Compound	Symmetry	Functional	Result
NbMnPd6	P4/mmm	DFT (r2SCAN)	unscreened plasma energy of free electrons 3.47 eV; least unscreened plasma energy over polarisations 2.20 eV; lowest plasmon 8.70 eV; sunlight absorbed by an opaque piece 39 %; daylight through a 10 nm film 11 %; width of hyperbolic range 0.09 eV
orthorhombic Pd₂GaBi	Pmmn	DFT (r2SCAN)	unscreened plasma energy of free electrons 5.87 eV; least unscreened plasma energy over polarisations 5.03 eV; lowest plasmon 10.79 eV; plasmonic quality −ε1/ε2 at 633 nm 0.51; sunlight absorbed by an opaque piece 34 %; daylight through a 10 nm film 26 %
hexagonal Ti₆InGa	P6̄m2	DFT (r2SCAN)	unscreened plasma energy of free electrons 1.86 eV; least unscreened plasma energy over polarisations 1.73 eV; lowest plasmon 14.74 eV; sunlight absorbed by an opaque piece 42 %; daylight through a 10 nm film 23 %; width of hyperbolic range 0.00 eV
orthorhombic Rb₄Au₃Cd	Pmm2	DFT (r2SCAN)	unscreened plasma energy of free electrons 2.53 eV; least unscreened plasma energy over polarisations 1.07 eV; lowest plasmon 5.65 eV; sunlight absorbed by an opaque piece 68 %; daylight through a 10 nm film 50 %; width of hyperbolic range 0.24 eV
monoclinic Y₂NiIr₂	C2/c	DFT (r2SCAN)	unscreened plasma energy of free electrons 2.70 eV; least unscreened plasma energy over polarisations 2.50 eV; lowest plasmon 13.09 eV; plasmonic quality −ε1/ε2 at 633 nm 0.07; sunlight absorbed by an opaque piece 42 %; daylight through a 10 nm film 24 %
orthorhombic Y₃Cu₂In₉	Immm	DFT (r2SCAN)	unscreened plasma energy of free electrons 3.77 eV; least unscreened plasma energy over polarisations 2.92 eV; lowest plasmon 12.07 eV; plasmonic quality −ε1/ε2 at 633 nm 0.20; sunlight absorbed by an opaque piece 36 %; daylight through a 10 nm film 17 %
orthorhombic Gd₂FeCo₂	Immm	DFT (r2SCAN)	unscreened plasma energy of free electrons 3.60 eV; least unscreened plasma energy over polarisations 2.93 eV; lowest plasmon 8.11 eV; plasmonic quality −ε1/ε2 at 633 nm 0.06; sunlight absorbed by an opaque piece 43 %; daylight through a 10 nm film 26 %
orthorhombic Mn₂Fe₃Ga₃	Pmmm	DFT (r2SCAN)	unscreened plasma energy of free electrons 4.66 eV; least unscreened plasma energy over polarisations 4.00 eV; lowest plasmon 17.37 eV; plasmonic quality −ε1/ε2 at 633 nm 0.03; sunlight absorbed by an opaque piece 40 %; daylight through a 10 nm film 24 %
tetragonal Hf₁₀NbAlSb₄	I422	DFT (r2SCAN)	unscreened plasma energy of free electrons 2.49 eV; least unscreened plasma energy over polarisations 1.96 eV; lowest plasmon 18.18 eV; sunlight absorbed by an opaque piece 45 %; daylight through a 10 nm film 25 %; width of hyperbolic range 0.00 eV
rhombohedral CaMg₂AgIn₄	R3̄m	DFT (r2SCAN)	unscreened plasma energy of free electrons 5.88 eV; least unscreened plasma energy over polarisations 5.43 eV; lowest plasmon 11.03 eV; plasmonic quality −ε1/ε2 at 633 nm 1.3; sunlight absorbed by an opaque piece 20 %; daylight through a 10 nm film 24 %
monoclinic Nb₃InSn	P2₁/m	DFT (r2SCAN)	unscreened plasma energy of free electrons 3.79 eV; least unscreened plasma energy over polarisations 3.59 eV; lowest plasmon 17.74 eV; sunlight absorbed by an opaque piece 44 %; daylight through a 10 nm film 20 %; width of hyperbolic range 0.00 eV
monoclinic La₄PNTe₂	P2/m	r²SCAN+rVV10	unscreened plasma energy of free electrons 2.51 eV; least unscreened plasma energy over polarisations 1.60 eV; lowest plasmon 14.11 eV; sunlight absorbed by an opaque piece 67 %; daylight through a 10 nm film 61 %; width of hyperbolic range 0.03 eV
orthorhombic CaAgSi₂	Pnma	DFT (r2SCAN)	unscreened plasma energy of free electrons 3.48 eV; least unscreened plasma energy over polarisations 2.49 eV; lowest plasmon 14.26 eV; sunlight absorbed by an opaque piece 54 %; daylight through a 10 nm film 34 %; width of hyperbolic range 0.00 eV
tetragonal ScZr₂Si₂	P4/mbm	DFT (r2SCAN)	unscreened plasma energy of free electrons 2.54 eV; least unscreened plasma energy over polarisations 2.44 eV; lowest plasmon 16.90 eV; sunlight absorbed by an opaque piece 48 %; daylight through a 10 nm film 24 %; width of hyperbolic range 0.00 eV
orthorhombic ZrCoAl₃	Pnma	DFT (r2SCAN)	unscreened plasma energy of free electrons 3.03 eV; least unscreened plasma energy over polarisations 2.05 eV; lowest plasmon 16.97 eV; sunlight absorbed by an opaque piece 48 %; daylight through a 10 nm film 27 %; width of hyperbolic range 0.00 eV
monoclinic La₈RuAl₂	C2/m	DFT (r2SCAN)	unscreened plasma energy of free electrons 2.35 eV; least unscreened plasma energy over polarisations 2.01 eV; lowest plasmon 11.18 eV; plasmonic quality −ε1/ε2 at 633 nm 0.15; sunlight absorbed by an opaque piece 37 %; daylight through a 10 nm film 17 %